Task: estimate the DFT (LDA) result for a (11-20)-oriented film of scandium copper phosphide ScCu4P2 (about 8 Å thick (on the ordered crystal's own axes), with Au for the outermost Cu).
Answer: work function 5.24 eV

Q: What does DFT-PBEsol give for a sheet of LaTe2S (remark: doubtful)?
A: The work function is 4.78 eV.

Q: What does HSE12s+SOC give for the (11-20) face of hafnium tungsten nitride HfWN (space group P3m1, No. 156) (4.7 Å film)?
A: The work function is 3.08 eV.

Q: What does DFT (r2SCAN) give for the intermetallic Ti2TaW2Mo4(001) surface (space group C2/m, No. 12) (20.1 Å film)?
A: The work function is 4.58 eV.

Task: estimate the DFT-PBEsol result for the intermetallic Mg2Ga(10-10) surface (space group P-62m, No. 189) (6.7 Å film).
Answer: work function 3.96 eV

Q: What does DFT (r2SCAN) give for the (010) surface of Ag3SeF2 (space group Immm) (5.2 Å film) (remark: doubtful)?
A: The work function is 5.33 eV.

Q: What does HISS give for the Ti2Nb2CN3(110) surface (space group P4/mmm, No. 123) (6.5 Å film)?
A: The work function is 2.79 eV.

Task: estimate the optB88-vdW result for the intermetallic MgTi4Rh5(110) surface (space group P4/mmm, No. 123) (6.6 Å film).
Answer: work function 4.13 eV

Task: estimate the MS-B86bl result for the (110) surface of ScAu2Al (space group Fm-3m) (4.6 Å film).
Answer: work function 3.95 eV

Task: estimate the HSEsol result for the (10-10) surface of Fe6SiGe2 (space group P-62m) (22.3 Å film).
Answer: work function 4.60 eV

Task: estimate the r2SCAN+rVV10 result for a Cl-for-S substitution (next to 2 Hf and 1 Zr) in a sheet of hafnium zirconium titanium sulfide HfZrTiS6 (8.33% Cl) (remark: doubtful).
Answer: work function 5.35 eV

Task: estimate the r2SCAN+rVV10 result for the (101) face of titanium rhodium nickel boride Ti2Rh4Ni2B (space group I4/mmm, No. 139) (13.2 Å film).
Answer: work function 5.33 eV

Task: estimate the DFT (r2SCAN) result for the (100) surface of CaRuNiSi2 (space group I-4m2) (4.0 Å film).
Answer: work function 4.22 eV

Task: estimate the DFT (r2SCAN) result for the intermetallic Rh2PdSn(100) surface (space group I4/mmm, No. 139) (8.1 Å film).
Answer: work function 4.75 eV

Task: estimate the r2SCAN+SOC result for the (100) face of strontium ruthenium rhodium phosphide SrRuRhP2 (space group I-4m2, No. 119) (5.9 Å film).
Answer: work function 4.09 eV

Task: estimate the hybrid DFT (HSE06) result for the intermetallic Mg3RhCu2(110) surface (space group P4/mmm, No. 123) (8.9 Å film).
Answer: work function 3.97 eV